| crystal | case | theory | remark | result |
|---|---|---|---|---|
| Al2O3(0001) (α phase, clean surface) | ordered monolayer of the thiol C6H6S (R-SH → RS* + H*, R = phenyl, H* on a surface anion), 5.11 molecules per square nanometre, with 2 in the computational cell | optB88-vdW on rev-vdW-DF2 geometries | not checked against measurements | SAM formation energy per molecule vs the unfunctionalized surface and gas-phase precursor (negative if exothermic) -1.71 eV |
| bare (001) surface of the monoclinic polymorph of HfO2 | ordered monolayer of the sulfonic acid C8H18O3S (R-SO3H → RSO3* + H*, R = octyl, H* on a surface anion), 3.79 molecules per square nanometre, with 1 in the computational cell | r2SCAN+rVV10 on rev-vdW-DF2 geometries | not checked against measurements | SAM formation energy per molecule vs the unfunctionalized surface and gas-phase precursor (negative if exothermic) -3.80 eV |
| clean (100) facet of TiN | ordered monolayer of the carboxylic acid C3H6O2 (R-COOH → RCOO* + ½ H2, R = ethyl), 4.48 molecules per square nanometre, with 2 in the computational cell | rev-vdW-DF2 | not checked against measurements | SAM formation energy per molecule vs the unfunctionalized surface and gas-phase precursor (negative if exothermic) -2.39 eV; reaction energy per unit area relative to the uncoated surface and gas-phase molecules (negative = favorable) -10.7 eV/nm²; work function Φ of the uncoated substrate 3.18 eV |
| bare Mo(110) surface | ordered monolayer of the phosphonic acid C11H23O3P (R-PO(OH)2 → RPO3H* + ½ H2, R = undec-10-enyl), 4.77 molecules per square nanometre, with 1 in the computational cell | rev-vdW-DF2 | not checked against measurements | SAM formation energy per molecule vs the unfunctionalized surface and gas-phase precursor (negative if exothermic) -3.70 eV; reaction energy per unit area relative to the uncoated surface and gas-phase molecules (negative = favorable) -17.6 eV/nm²; work function Φ of the uncoated substrate 4.83 eV |
| bare W(110) | ordered monolayer of the thiol C10H5F17S (R-SH → RS* + ½ H2, R = 1H,1H,2H,2H-perfluorodecyl), 2.83 molecules per nm², 1 per cell | BEEF-vdW on rev-vdW-DF2 geometries | not checked against measurements | SAM formation energy per molecule vs the unfunctionalized surface and gas-phase precursor (negative if exothermic) -2.99 eV; work function Φ of the uncoated substrate 5.07 eV |
| α-cristobalite SiO2(101) (4.9 single silanols/nm²) | ordered monolayer of the aminosilane C14H16F17NSi (O-H* + R-SiMe2(NMe2) → O-SiMe2R* + HNMe2, R = 1H,1H,2H,2H-perfluorodecyl), 2.45 molecules per square nanometre, with 2 in the computational cell | rev-vdW-DF2 | not checked against measurements | SAM formation energy per molecule vs the unfunctionalized surface and gas-phase precursor (negative if exothermic) -1.38 eV; reaction energy per unit area relative to the uncoated surface and gas-phase molecules (negative = favorable) -3.4 eV/nm² |
| clean (10-10) facet of GaN | ordered monolayer of the thiol C18H38S (R-SH → RS* + H*, R = octadecyl, H* on a surface anion), 2.43 molecules per square nanometre, with 2 in the computational cell | rev-vdW-DF2 | not checked against measurements | SAM formation energy per molecule vs the unfunctionalized surface and gas-phase precursor (negative if exothermic) -4.10 eV; reaction energy per unit area relative to the uncoated surface and gas-phase molecules (negative = favorable) -10.0 eV/nm² |
| bare Cu(100) surface | ordered monolayer of the thiol C11H24S (R-SH → RS* + ½ H2, R = undecyl), 4.51 molecules per square nanometre, with 2 in the computational cell | optB88-vdW on rev-vdW-DF2 geometries | not checked against measurements; without the metal adatoms that real thiolates bind | SAM formation energy per molecule vs the unfunctionalized surface and gas-phase precursor (negative if exothermic) -2.57 eV |